We ran RPBE//r2SCAN+rVV10 on the reaction Hf* + 4 F* + 2 C2H6(g) → Hf vacancy + HfF2(C2H5)2(g) + 2 HF(g) at a top Hf atom (originally bonded to already come out onto the surface, 6.3 Å from its site, and has 6 F) on fluorinated m-HfO2(-111) with 18.3 F/nm² (in a rebuilt form of the surface, 1.31 nm² cell) (remark: r2SCAN+rVV10 missed its lab check on which materials etch; the surface has many rebuilt forms, and lower ones may exist; the surface is metastable, as it has a lower form) and found that its overall reaction energy per removed atom is 5.87 eV.
We ran r2SCAN+rVV10 on the reaction Y* + 3 F* + 2 HNMe2(g) → Y vacancy + YF(NMe2)2(g) + 2 HF(g) at a top Y atom (originally bonded to 8 F) on YF3(010) facet (1.66 nm² cell) (remark: this method missed its lab check on which materials etch) and found that its overall reaction energy per removed atom is 9.42 eV.